At the r2SCAN level, Au2Ga2SSe3 (No. 5) (remark: doubtful: this method may have relaxed the cell to another structure than the given one) shows a mean atomic volume of 24.0 Å^3/atom.
According to PBEsol, BaCaO5Sr3 (No. 8) has a mean atomic volume of 17.0 Å^3/atom.